Simulation summary

formula	symmetry	case	method	remark	result
LaAlTe2	Pm	-	DFT (PBEsol)	-	ΔE_f -1.08 eV per atom
Ru3Ir2Ag	P3m1	-	optB88-vdW	-	calculated electronic band gap 0.00 eV
Sn2InN	R3m	-	MS-B86bl	-	average volume per atom 20.8 A^3/atom
La2Cu2Sn	Immm	-	PET-OMat-S (machine-learned potential)	-	ΔE_f -0.44 eV per atom
Rb2TlI3	Immm	-1.5% isotropic strain within the (001) plane	DFT (r2SCAN)	-	calculated smallest direct gap 3.840 eV
Ca2La2Zn	Cmcm	-	BLYP	doubtful: it includes the strain energy of another functional's geometry	Ca4Zn–La4Zn mixing energy (I4/mmm endmembers as reference) 35.48 meV per atom
PdPtIn2	Fm-3m	-	MACE-MPA-0 (machine-learned potential)	-	bulk modulus B 120 GPa
Ni2AlSi	Fm-3m	-	RPA@r²SCAN	-	ΔE_f -0.45 eV per atom